With r²SCAN, we obtain for Ba2TmPaO6 (space group Fm-3m, #225) (remark: 4f moments left out) a net spin moment of 0.00 μ_B/atom.
With HSE06, we obtain for CuCoF6 (space group P312) a V/N of 11.0 A^3/atom.
With r²SCAN, we obtain for Ba2ScPuO6 (space group Fm-3m, #225) (remark: the magnetic order is undecided) a maximum on-site magnetic moment of 2.77 Bohr magnetons, a saturation magnetization of 0.23 T and an energy advantage of parallel spin alignment over the best alternative arrangement of 1 meV per magnetic atom.
With HSE06, we obtain for LiLa2NbO6 (space group P21/c) an enthalpy of formation of -3.16 eV atom⁻¹.
Calculations on Al2VO4 (space group Imma, #74) with r²SCAN yield a theoretical smallest valence-to-conduction band separation at the same k-point of 1.49 eV.
With PBE, we obtain for Li4NH (space group I41/a) an enthalpy of formation of -0.39 eV atom⁻¹.
Calculations on RaBa2Cl6 (space group I4/mmm, #139) with r2SCAN0 yield a V/N of 33.6 A^3/atom.
Calculations on Li2MnAgP2 (space group P-4m2, #115) with r²SCAN yield a mass density of 4.02 g/cc, an energy above the convex hull of competing phases of 73 meV per atom, a cohesive energy of 3.18 eV atom⁻¹ and a D(EF) of 0.23 per eV per atom.
Calculations on hexagonal zirconium monoxide (space group P-62m, #189) with r²SCAN yield a shear modulus of elasticity of 127 GPa and an elastic modulus (E) of 317 GPa.
Calculations on KWF7 (space group R3m, #160) with HSE06 yield a V/N of 20.1 A^3/atom.
With HSE06, we obtain for BaPa2O6 (space group P-3m1) a theoretical band-gap energy of 4.89 eV.
With r²SCAN, we obtain for InOsO4 (space group P-421m, #113) a largest altermagnetic splitting between spin-up and spin-down bands of 0.34 eV, an average altermagnetic (AM) splitting of opposite-spin bands of 0.064 eV and an energy by which the lowest altermagnetic ordering is favored over its best non-AM competitor of 5.0 meV per magnetic atom.